Within HSE06+BSE, vacancy-ordered double perovskite Cs2ZrBr6 (space group Fm-3m) is found to have a binding energy of the first direct exciton of 1.426 eV and a lowest bright exciton energy of 2.814 eV.
rhombohedral MgB2GeO6 (space group R-3, #148) was studied in HSE06+BSE, where its binding energy of the first direct exciton equals 0.875 eV, its lowest bright exciton energy equals 5.900 eV and its n_BSE(589 nm) equals 1.858.